Relaxed structures from a DFT study of these cases:
- interstitial P in HfN (Fm-3m); P takes a site of N and pushes that atom out
- a neutral Hf vacancy in HfN (Fm-3m)
- P trapped at a vacancy of Hf in HfN (Fm-3m)
- a neutral N vacancy in HfN (Fm-3m)
- P trapped at a vacancy of N in HfN (Fm-3m)
- P migration by the interstitial mechanism in HfN (Fm-3m); at rest P takes a site of N and pushes that atom out

They can include metastable forms, forms that only their symmetry keeps from distorting, and reference structures, such as a clean host or a free molecule. Many lattices were held, and may come from another functional. Learned potentials proposed many of the starting structures, and made any amorphous part.

A supercell (64 Hf, 64 N and 1 P atoms), relaxed in r2SCAN:
129
Lattice="0 9.0231 9.0231 9.0231 0 9.0231 9.0231 9.0231 0" pbc="T T T"
Hf 6.779 6.777 0.002
Hf 0.088 0.087 0.088
N 1.292 1.291 1.292
N 4.551 4.549 2.245
P 2.273 2.271 2.273
N 6.759 6.758 2.266
N 8.859 8.858 2.405
Hf 4.507 4.506 4.507
N 6.761 4.503 4.504
N 4.504 6.76 4.504
Hf 6.761 6.759 4.522
N 9.014 6.755 4.519
N 6.756 9.012 4.518
Hf 9.014 9.013 4.531
N 11.277 8.975 4.547
Hf 6.728 11.265 4.537
N 8.976 11.277 4.547
N 4.55 2.244 4.551
N 2.245 4.549 4.551
Hf 11.285 11.285 4.624
Hf 4.536 11.265 6.728
Hf 6.778 0 6.779
N 6.759 2.264 6.759
N 4.504 4.503 6.762
Hf 6.761 4.521 6.761
N 9.014 4.517 6.756
Hf 0.002 6.778 6.779
N 2.266 6.758 6.759
Hf 4.522 6.759 6.761
N 6.765 6.764 6.766
Hf 9.012 6.771 6.772
N 11.284 6.772 6.774
N 4.518 9.012 6.756
Hf 6.772 9.011 6.772
N 9.03 9.029 6.776
Hf 11.29 9.007 6.782
N 13.542 9.02 6.771
N 6.773 11.283 6.774
Hf 9.008 11.289 6.782
N 11.273 11.272 6.817
Hf 13.535 11.271 6.782
N 9.021 13.542 6.771
Hf 11.272 13.534 6.782
N 8.859 2.404 8.859
N 2.405 8.858 8.859
N 6.756 4.517 9.014
Hf 9.014 4.53 9.014
N 11.277 4.545 8.976
N 4.518 6.755 9.014
Hf 6.772 6.771 9.012
N 9.031 6.774 9.031
Hf 11.29 6.781 9.008
N 13.543 6.77 9.021
Hf 4.531 9.013 9.014
N 6.776 9.029 9.03
Hf 9.02 9.019 9.02
N 11.273 9.029 9.03
Hf 13.527 9.023 9.024
N 15.838 9.026 9.027
N 4.547 11.276 8.976
Hf 6.782 11.289 9.008
N 9.03 11.272 9.03
Hf 11.28 11.279 9.027
N 13.511 11.276 9.022
Hf 15.743 11.277 9.014
N 6.771 13.542 9.022
Hf 9.024 13.526 9.024
N 11.277 13.51 9.022
Hf 13.525 13.524 9.013
Hf 11.278 15.742 9.014
N 9.027 15.836 9.027
N 8.976 4.546 11.278
Hf 11.286 4.622 11.286
N 6.773 6.773 11.285
Hf 9.008 6.781 11.29
N 11.273 6.815 11.273
Hf 13.535 6.781 11.273
N 4.546 8.975 11.277
Hf 6.782 9.007 11.29
N 9.03 9.029 11.273
Hf 11.28 9.026 11.28
N 13.511 9.021 11.277
Hf 15.743 9.013 11.278
Hf 4.624 11.285 11.285
N 6.817 11.272 11.273
Hf 9.027 11.279 11.28
N 11.267 11.266 11.268
Hf 13.521 11.271 11.272
N 15.719 11.292 11.293
Hf 17.861 11.336 11.337
Hf 6.782 13.533 11.273
N 9.022 13.51 11.277
Hf 11.272 13.52 11.273
N 13.514 13.513 11.283
Hf 15.751 13.559 11.266
Hf 9.014 15.742 11.278
N 11.293 15.717 11.293
Hf 13.559 15.75 11.266
Hf 11.337 17.861 11.337
N 9.021 6.77 13.543
Hf 11.272 6.781 13.535
N 6.771 9.02 13.543
Hf 9.024 9.023 13.527
N 11.277 9.021 13.511
Hf 13.525 9.012 13.525
Hf 6.782 11.271 13.535
N 9.022 11.276 13.511
Hf 11.273 11.271 13.521
N 13.514 11.281 13.514
Hf 9.013 13.524 13.525
N 11.282 13.513 13.514
Hf 13.54 13.539 13.541
N 15.786 13.534 13.535
Hf 18.037 13.546 13.547
N 13.535 15.785 13.535
Hf 15.792 15.791 13.547
Hf 13.547 18.036 13.547
Hf 11.266 15.75 13.56
Hf 11.278 9.013 15.743
Hf 9.014 11.277 15.743
N 11.293 11.292 15.719
N 9.027 9.026 15.838
N 13.535 13.534 15.786
Hf 15.792 13.546 15.792
Hf 11.266 13.558 15.751
Hf 13.547 15.791 15.792
N 15.794 15.793 15.794
Hf 11.337 11.336 17.862
Hf 13.547 13.546 18.038

A supercell (63 Hf, 64 N and 1 P atoms), relaxed in r2SCAN:
128
Lattice="0 9.0231 9.0231 9.0231 0 9.0231 9.0231 9.0231 0" pbc="T T T"
Hf 2.207 2.207 0.003
Hf 6.809 6.809 0.001
P 9.023 9.02 0.925
N 4.51 4.51 2.25
N 2.266 2.266 2.268
N 6.756 6.756 2.266
N 9.03 9.031 2.66
N 4.508 2.251 4.512
N 2.251 4.508 4.512
Hf 4.51 4.51 4.515
N 6.771 4.514 4.512
Hf 9.021 4.508 4.513
N 4.514 6.771 4.512
Hf 6.774 6.774 4.515
N 9.019 6.753 4.506
Hf 11.27 6.773 4.519
Hf 4.508 9.021 4.513
N 6.753 9.02 4.506
N 11.294 9.023 4.51
Hf 6.773 11.27 4.518
N 9.022 11.294 4.51
Hf 11.27 11.27 4.519
Hf 9.016 9.016 4.677
Hf 9.021 2.222 6.798
N 6.766 2.255 6.771
N 4.51 4.51 6.771
Hf 6.763 4.512 6.769
N 9.022 4.509 6.761
Hf 11.28 4.514 6.77
N 2.254 6.766 6.771
Hf 4.512 6.763 6.769
N 6.767 6.767 6.775
Hf 9.026 6.762 6.782
N 11.278 6.766 6.77
Hf 13.53 6.764 6.774
N 4.509 9.022 6.761
Hf 6.762 9.026 6.782
N 9.023 9.023 6.839
Hf 11.279 9.021 6.789
N 13.535 9.022 6.756
Hf 4.514 11.28 6.77
N 6.766 11.278 6.77
Hf 9.021 11.279 6.789
N 11.274 11.274 6.765
Hf 13.528 11.279 6.769
Hf 6.764 13.53 6.774
N 9.022 13.535 6.756
Hf 11.279 13.528 6.769
N 9.021 2.482 8.932
N 2.482 9.022 8.931
N 15.564 9.02 8.928
N 9.019 15.564 8.928
Hf 4.511 4.511 9.012
N 6.767 4.494 9.021
N 11.278 4.491 9.021
Hf 9.025 4.599 9.016
N 4.494 6.767 9.021
Hf 6.762 6.762 9.029
N 9.019 6.809 9.044
Hf 11.283 6.765 9.023
N 13.554 6.766 9.024
Hf 4.599 9.025 9.016
N 6.809 9.019 9.044
Hf 9.02 9.02 9.027
N 11.238 9.025 9.046
Hf 13.447 9.018 9.015
N 9.025 11.238 9.046
Hf 15.836 11.232 9.026
N 4.491 11.278 9.021
Hf 6.765 11.283 9.023
Hf 11.28 11.28 9.015
N 13.551 11.278 9.024
Hf 9.018 13.447 9.015
N 6.766 13.554 9.024
N 11.278 13.551 9.024
Hf 11.232 15.836 9.026
Hf 9.023 2.22 11.202
Hf 2.22 9.023 11.202
Hf 15.827 9.023 11.207
Hf 9.023 15.827 11.208
Hf 6.771 4.515 11.274
N 9.02 4.483 11.272
Hf 11.272 4.516 11.276
Hf 4.515 6.771 11.274
N 6.771 6.771 11.277
Hf 9.025 6.767 11.299
N 11.274 6.768 11.276
Hf 13.527 6.773 11.273
N 4.483 9.02 11.272
Hf 6.767 9.025 11.299
N 9.025 9.025 11.262
Hf 11.28 9.018 11.296
N 13.561 9.025 11.272
Hf 4.516 11.272 11.276
N 6.768 11.274 11.276
Hf 9.018 11.28 11.296
N 11.273 11.274 11.277
Hf 13.532 11.272 11.271
N 15.782 11.289 11.292
Hf 6.773 13.527 11.273
Hf 11.272 13.532 11.271
N 13.533 13.533 11.271
N 9.025 13.561 11.272
N 11.289 15.782 11.292
Hf 9.022 4.518 13.531
Hf 6.768 6.768 13.533
Hf 11.277 6.768 13.528
Hf 4.518 9.022 13.531
Hf 9.02 9.02 13.488
N 11.271 9.025 13.548
Hf 6.768 11.277 13.528
N 9.025 11.271 13.548
Hf 11.278 11.278 13.535
N 13.534 11.273 13.532
N 11.273 13.534 13.531
Hf 13.535 13.535 13.544
N 15.794 13.531 13.534
N 13.531 15.794 13.534
N 9.023 6.771 13.555
N 6.77 9.024 13.555
N 9.02 9.021 15.75
Hf 9.023 6.805 15.819
Hf 6.805 9.023 15.819
Hf 11.245 9.021 15.82
N 11.278 11.278 15.794
N 13.532 13.532 15.794
N 15.79 15.79 15.794
Hf 13.535 13.535 18.037

A supercell (64 Hf, 63 N and 1 P atoms), relaxed in r2SCAN:
128
Lattice="0 9.0231 9.0231 9.0231 0 9.0231 9.0231 9.0231 0" pbc="T T T"
Hf 0.001 0.001 0.001
Hf 4.511 4.511 0
P 2.255 2.256 2.256
N 4.538 4.538 2.253
N 6.767 6.767 2.256
N 8.996 8.996 2.258
Hf 4.511 0 4.512
N 4.538 2.253 4.538
Hf 0 4.511 4.512
N 2.253 4.537 4.537
Hf 4.51 4.51 4.51
N 6.769 4.511 4.511
Hf 9.022 4.51 4.511
N 4.511 6.769 4.511
Hf 6.767 6.767 4.515
N 9.022 6.766 4.511
Hf 4.51 9.023 4.511
N 6.766 9.022 4.511
Hf 9.023 9.023 4.511
N 11.278 8.996 4.538
N 8.996 11.278 4.538
Hf 11.279 11.279 4.649
N 6.767 2.255 6.767
N 4.511 4.511 6.769
Hf 6.767 4.515 6.768
N 9.022 4.511 6.766
N 2.255 6.767 6.767
Hf 4.515 6.767 6.767
N 6.767 6.767 6.767
Hf 9.018 6.766 6.766
N 11.278 6.767 6.767
N 4.511 9.022 6.766
Hf 6.766 9.018 6.766
N 9.022 9.022 6.768
Hf 11.281 9.014 6.781
N 13.535 9.023 6.769
N 6.767 11.278 6.767
Hf 9.014 11.281 6.781
N 11.278 11.278 6.832
Hf 13.543 11.278 6.78
N 9.023 13.535 6.768
Hf 11.278 13.543 6.78
N 8.996 2.258 8.997
N 6.766 4.511 9.022
Hf 9.023 4.511 9.023
N 11.279 4.538 8.996
N 4.511 6.766 9.022
Hf 6.766 6.766 9.018
N 9.022 6.767 9.022
Hf 11.281 6.781 9.014
N 13.535 6.768 9.023
N 2.258 8.996 8.997
Hf 4.511 9.023 9.023
N 6.767 9.022 9.022
Hf 9.023 9.023 9.023
N 11.278 9.03 9.03
Hf 13.534 9.023 9.024
N 15.788 9.023 9.023
N 4.538 11.278 8.996
Hf 6.781 11.28 9.014
N 9.03 11.278 9.03
Hf 11.279 11.279 9.027
N 13.528 11.278 9.03
Hf 15.777 11.279 9.014
N 6.768 13.535 9.023
Hf 9.023 13.534 9.024
N 11.278 13.528 9.029
Hf 13.533 13.533 9.023
N 9.023 15.788 9.023
Hf 11.278 15.777 9.014
N 8.996 4.538 11.278
Hf 11.279 4.649 11.279
N 6.767 6.767 11.278
Hf 9.014 6.781 11.28
N 11.279 6.831 11.279
Hf 13.543 6.78 11.278
N 4.538 8.996 11.279
Hf 6.781 9.014 11.28
N 9.03 9.03 11.279
Hf 11.279 9.027 11.279
N 13.528 9.029 11.279
Hf 15.777 9.014 11.279
Hf 4.649 11.279 11.279
N 6.831 11.279 11.279
Hf 9.027 11.278 11.279
N 11.278 11.278 11.279
Hf 13.53 11.278 11.279
N 15.725 11.278 11.278
Hf 17.907 11.278 11.278
Hf 6.78 13.543 11.278
N 9.029 13.528 11.279
Hf 11.278 13.53 11.279
N 13.527 13.527 11.279
Hf 15.776 13.543 11.277
N 11.278 15.725 11.278
Hf 9.014 15.777 11.279
Hf 13.543 15.776 11.277
Hf 11.278 17.908 11.278
N 9.023 6.768 13.535
Hf 11.278 6.78 13.543
N 6.768 9.023 13.535
Hf 9.023 9.023 13.535
N 11.278 9.029 13.528
Hf 6.78 11.278 13.543
N 9.029 11.278 13.528
Hf 11.278 11.278 13.53
N 13.527 11.279 13.527
Hf 15.776 11.276 13.543
N 11.278 13.527 13.527
Hf 13.534 13.534 13.534
N 15.79 13.534 13.535
Hf 11.276 15.776 13.543
N 13.535 15.79 13.535
Hf 15.791 15.791 13.539
N 11.278 11.278 15.726
N 9.023 9.023 15.788
Hf 11.278 9.014 15.777
Hf 9.014 11.278 15.777
Hf 13.543 11.276 15.776
Hf 11.276 13.543 15.776
N 13.534 13.534 15.79
Hf 15.791 13.538 15.791
Hf 13.538 15.791 15.791
N 15.79 15.79 15.79
Hf 18.042 15.789 15.79
Hf 15.79 18.041 15.79
Hf 11.278 11.278 17.908
Hf 15.79 15.79 18.042
